Simulation summary

r²SCAN with a full core hole gives an O atom (neighbours Ga at 1.86 Å (which has 4 O), Ga at 1.92 Å (5 O), Zn at 2.09 Å (5 O), Ga at 2.20 Å (6 O)) in a-GaZnO (Ga:Zn = 5:1) (defect-free, quenched sample 3, 1 eV broadening, energy scale calibrated to ZnO's measured peak) (remark: not checked against measurements; a learned potential made the glass) a peak cross-section of the O K-edge absorption (1st of 4 peaks) of 1.17 Mb, a peak cross-section of the O K-edge absorption (2nd of 4 peaks) of 0.80 Mb, a peak cross-section of the O K-edge absorption (3rd of 4 peaks) of 0.81 Mb and a peak cross-section of the O K-edge absorption (4th of 4 peaks) of 0.42 Mb.